Computed values

Q: What does HISS give for Ca4Mg2CoRh3 [C2] (remark: doubtful)?
A: The alloy formation enthalpy from the Immm parent compounds Ca2MgRh2 and Ca2MgCo2 is -40.77 meV atom⁻¹.